Computed values

Within DFT (r2SCAN), a Nb9VO25(121) slab (space group I-4) is found to have a surface energy of 1.02 J/m².

Within r2SCAN+rVV10, BiInS2 (space group Cmcm) is found to have a magnetic moment of 0.00 μB per atom.

Within DFT (r2SCAN), CoNiGa2 (space group Fm-3m) is found to have a bulk modulus of 172 GPa.

Ti2GaN (space group P63/mmc) was studied in r2SCAN+rVV10, where its formation energy equals -1.37 eV per atom.

Within DFT (r2SCAN), MoCoP (space group Pnma) is found to have a bulk modulus of 265 GPa.

Within DFT (r2SCAN), a Sn16O31Se(011) slab (space group Fmm2) is found to have a surface energy of 1.16 J/m².

Within DFT (r2SCAN), CdZn2 (space group Fm-3m) is found to have a formation energy of 0.23 eV per atom.

Ba5In2Sb6 (space group Pbam) was studied in r2SCAN+rVV10, where its volume equals 38.0 Å³ per atom.

Within DFT (r2SCAN), Eu3Ti2O5 (space group Immm) is found to have a volume of 14.2 Å³ per atom.

Within DFT (r2SCAN), YCoGa (space group Pnma) is found to have a largest atomic moment of 1.48 μB, a magnetisation of 0.00 T, a size of the spin polarisation at Fermi level of 0.00 % and a lead of parallel spins over the best other order of -90 meV per magnetic atom.

The (011) surface of MnP-type PdSi (space group Pnma) was studied in DFT (r2SCAN), where its adsorption energy of H by r2SCAN equals -0.66 eV.

Fe5AlSi4 (space group R-3m) was studied in DFT (r2SCAN), where its volume equals 10.3 Å³ per atom.